Ca1 Mg1 Se2 (R-3m)
functional: HSE
calculated direct band gap: 3.61 eV
calculated E$_{g}$^SOC: 3.25 eV
calculated E$_{g}$^dir (with SOC): 3.50 eV

NiCrO4 (Cmcm)
functional: HSE
calculated direct band gap: 3.18 eV